Simulation summary

r2SCAN-L gives Ga2CuHf in P4/mmm a theoretical band-gap energy of 0.00 eV. r2SCAN gives Al2IrRu2Ti in Cmmm an atomic volume of 13.7 Å³ per atom. r2SCAN gives ordered Cd0.2Zn0.8Se0.8Te0.2 in R3m (under biaxial strain of -0.8% in the (11-20) plane) a lowest q = 0 optical phonon frequency ν_opt (minus sign if imaginary) of 24.61 cm⁻¹. BLYP gives AuK5O2Te in P4/mmm a CBM effective mass of 1.00 m₀. HSE06 predicts that Pt4Cr in I4/m (remark: not the ground state) has a total magnetic moment per atom of 0.58 μB per atom. HSE06+D3 gives Cu2TeBr6 in R-3 (-1.2% [1-100] uniaxial strain) a lowest q = 0 optical phonon frequency ν_opt (minus sign if imaginary) of 39.11 cm⁻¹. SevenNet-0 (machine-learned potential) gives MgCdSe2 in R3m (-3.6% uniaxial strain along [0001]) an elastic strain energy of 5.947 meV/atom and a uniaxial normal stress (compression negative) of -1.765 GPa. PET-OMat-S (machine-learned potential) predicts that SnGe2C in R3m (under 2 GPa) has an atomic volume of 19.5 Å³ per atom. PBEsol gives Zn2ScSbS6 in R3 an incompressibility of 83 GPa. HISS gives Ta2SrO6 in C2/m (in the CaTa2O6 lattice) a theoretical band-gap energy of 6.58 eV. Measurements on unstrained Ta2SrO6 (phase not stated) find a band gap of 4.4 eV (powder). r2SCAN predicts that ordered Hg0.5Mg0.5Se in Pmc21 (under biaxial strain of +1.2% in the (001) plane) has a lowest q = 0 optical phonon frequency ν_opt (minus sign if imaginary) of 21.44 cm⁻¹. DD-r2SCANH+SOC predicts that ordered Al0.5In1.5SSe2 in Cm has a theoretical band-gap energy of 2.98 eV. MS-B86bl predicts that AgTi2 in I4/mmm has an atomic volume of 17.2 Å³ per atom. LDA gives Zn3Sr2 in Immm an average DOS within approximately ±0.2 eV of the Fermi level of 0.529 states/eV per atom. PBEsol predicts that NaIrSe2 in R3m (remark: doubtful) has a static ε_r of 16.4. PET-OMAD-S (machine-learned potential) gives MgSrGe in Pnma an atomic volume of 25.1 Å³ per atom. r2SCAN predicts that Zn2Cd2Mg2Se5S in C2 has a CBM effective mass of 0.16 m₀. r2SCAN gives BiZr2Ti2Sb in Cmcm an atomic volume of 21.6 Å³ per atom. PBEsol predicts that Ge11C in P3m1 has a Debye temperature (elastic) of 352.3 K. PBEsol gives CuNi3N in Pm-3m an atomic volume of 10.0 Å³ per atom. PET-OMat-S+D3(BJ) (machine-learned potential) gives MgZnS2 in Pna21 an atomic volume of 20.9 Å³ per atom. r2SCAN predicts that ordered Cs0.5Rb0.5H2As in Pm has a heat of formation of -0.31 eV atom⁻¹. r2SCAN gives IrPTe in P213 a CBM effective mass of 0.70 m₀. r2SCAN+rVV10 gives WTaNbMo3 in Cmm2 an average DOS within approximately ±0.2 eV of the Fermi level of 0.496 states/eV per atom, a ħω_p (directional average) of 7.035 eV and a direction-averaged ρλ of 8.493 10⁻¹⁶ Ω m². LDA predicts that cubic perovskite HgCsF3 in Pm-3m (under biaxial strain of -2.4% in the (111) plane) has a CBM effective mass of 0.32 m₀. PBEsol predicts that K4NiSb2S8 in P-1 (on the lattice of K4NiP2S8) has a theoretical band-gap energy of 0.90 eV. PBEsol predicts that Fe4GaAlSn2 in Pmmm has an incompressibility of 182 GPa. PBEsol gives InTlSe2O6F2 in Pm a CBM effective mass of 0.67 m₀. r2SCAN+rVV10 predicts that SnAu2Sb in R-3m (under biaxial strain of -0.75% in the (11-20) plane) has an atomic volume of 22.5 Å³ per atom. HSE06 gives NbPdSi in P63/mmc a heat of formation of -0.60 eV atom⁻¹. PBEsol predicts that AlGa3NAs3 in Cm has an atomic volume of 19.3 Å³ per atom. bond-order (force field) gives ordered Cd0.5Zn0.5Te in Pmm2 (under biaxial strain of +1% in the (001) plane) a lowest q = 0 optical phonon frequency ν_opt (minus sign if imaginary) of 35.89 cm⁻¹.